DFT results

When barium strontium oxide (Ba₄SrO₅) (No. 139) is calculated with rigid-ion Morse (force field), the mean atomic volume is 20.1 Å3/atom. When barium sulfide (Ba₂S₃) (No. 109) is calculated with r²SCAN, the mean atomic volume is 29.6 Å3/atom. When barium strontium platinum arsenide (BaSrPt₂As₂) (No. 164) (uniaxial strain ∥ [11-20]: -3%) is calculated with GGA-PBE, the mean atomic volume is 25.5 Å3/atom. When tantalum phosphide (Ta₅P₆) (No. 193) is calculated with GGA-PBEsol, the mean atomic volume is 16.3 Å3/atom. When NbW2Ta (P2/m) is calculated with r²SCAN, the mean atomic volume is 16.8 Å3/atom. We ran MACE-MPA-0 (machine-learned potential) on Na6MgO4 (P63mc) and found that its mean atomic volume is 13.8 Å3/atom. When Mg₂CdPAs (No. 156) is calculated with GGA-PBE, the mean atomic volume is 21.2 Å3/atom. We ran PBE+D3(BJ) on tantalum tungsten sulfide (Ta₃WS₈) (No. 44) (-1.2% biaxial strain parallel to (010)) and found that its mean atomic volume is 17.7 Å3/atom.